First-principles data

Within SevenNet-0 (machine-learned potential), La4SnPTe2 (space group P2/m) is found to have a formation energy of -1.45 eV/atom.
ordered Cd0.4Hg0.6S0.4Se0.6 (space group Cm, #8) (under biaxial strain of -1.2% in the (100) plane) was studied in B1WC, where its theoretical smallest direct gap equals 0.488 eV.
Within PBEsol, Ga4CuMn5 (space group P4/mmm, #123) is found to have a density of 8.194 g/cm³, a mean distance to the nearest neighbour of 2.528 Å, a lattice constant a of 2.998 Å, a lattice constant c of 13.92 Å and a mean distance from the Mn site to its first shell of neighbours of 2.627 Å.
Pd4AuDy (space group F-43m, #216) was studied in PET-OMat-S (machine-learned potential), where its volume equals 17.7 Å³/atom.
CdLi2GeSe2Te2 (space group Ama2, #40) was studied in rSCAN, where its theoretical band gap equals 0.00 eV.
Within PET-OMat-S (machine-learned potential), Zn2Cd4S3Te3 (space group Cm, #8) is found to have a volume of 28.7 Å³/atom.
AgIn2Sb (space group Amm2, #38) was studied in r²SCAN, where its theoretical band gap equals 0.00 eV.
Within r2SCAN+D4, C6H8O4 (space group P1, #1) (under 4 GPa) (remark: doubtful) is found to have a hole mass (harmonic mean over directions) of 4.159 m_e.
AlCoPt (space group Pnma, #62) was studied in MACE-MPA-0 (machine-learned potential), where its bulk modulus equals 184 GPa.
TaCsBr6 (space group R-3, #148) was studied in r²SCAN, where its mean electron effective mass equals 1.09 m_e.
GaCoPt (space group C2/m, #12) was studied in MACE-MPA-0 (machine-learned potential), where its shear modulus (Hill average) equals 53.08 GPa, its Young's modulus (Hill average) equals 144.6 GPa, its Poisson's ratio (Hill average) equals 0.362, its longitudinal speed of sound in a polycrystal equals 4.327 km/s, its transverse speed of sound in a polycrystal equals 2.012 km/s and its elastic Debye temperature equals 282.1 K.
Within HSE12s, BeCu2GeS4 (space group I-4) (-1.5% biaxial strain in the (001) plane, other dimensions held) is found to have an onset of strong absorption (10 per μm) of 3.307 eV, a reflectance at 589 nm of 21.61 %, a refractive index at 589 nm of 2.738, an extinction coefficient at 589 nm of 0.000, a refractive index at 193 nm of 2.771 and an extinction coefficient at 193 nm of 1.079.